[r2SCAN] Ca5Ga2Sb6 in Pbam, (120) surface (remark: perhaps lowered by a distortion): surface energy = 0.7 J/m²